We ran r2SCAN with HSE06 band edges on Si-site P (P_Si) in CZSiS in Pc, monoclinic and found that its unpaired electron count at charge +1 is 0.00, its unpaired electron count at charge 0 is 1, its unpaired electron count at charge -1 is 0.00 and its unpaired electron count at charge -2 is 1.

When Sb on Si's site in Si2ON2 in Cmc21 is calculated with r2SCAN with HSE06 band edges (remark: further charges may be stable), the unpaired electron count at charge +1 is 0.00, the unpaired electron count at charge 0 is 1, the unpaired electron count at charge -1 is 0.00 and the unpaired electron count at charge -3 is 0.00.

When O-site Cl (Cl_O) in GaGeO3 in P-31m, trigonal is calculated with r2SCAN with HSE06 band edges, the unpaired electron count at charge +1 is 0.00, the unpaired electron count at charge 0 is 1 and the unpaired electron count at charge -1 is 0.00.

We ran r2SCAN with HSE06 band edges on vanadium-site Mo (Mo_V) in SVAP in P6_3/m, hexagonal and found that its unpaired electron count at charge +1 is 0.00, its unpaired electron count at charge 0 is 1 and its unpaired electron count at charge -1 is 0.00.